Q: What does DFT-r2SCAN give for Hf2Ta5NbC6 [Cm] (close pair)?
A: The closest separation of the Nb atom pair is 3.086 Å.

Task: estimate the DFT-r2SCAN result for Ir4NbSn7 [Immm] (near pair).
Answer: closest separation of the Nb atom pair 3.264 Å